shorted MIM capacitor with a wurtzite GaN(0001) layer and SrVO3(001) electrodes (SrO termination), 8 cation planes thick, cubic perovskite SrVO3 strained to fit the film, abrupt single-domain model
functional: r2SCAN+rVV10
remark: not checked against measurements; an electrode reconstructed
strain normal to the interface at the film's mid-thickness, taking bulk with the same in-plane lattice as zero: -0.4 %

short-circuited asymmetric capacitor of tetragonal PbTiO3 (001) (P4mm) on SrRuO3(001) with SrO termination, topped by Ag(001), 17 cation planes thick, ending in TiO2, cubic perovskite SrRuO3 and fcc Ag strained to fit the film, abrupt single-domain model, polarized away from the top interface, reached by spontaneous reversal from the opposite polarity
functional: r2SCAN+rVV10
remark: not checked against measurements; the top electrode is strained by up to 5.0%
strain normal to the interface at the film's mid-thickness, taking bulk with the same in-plane lattice as zero: -2.7 %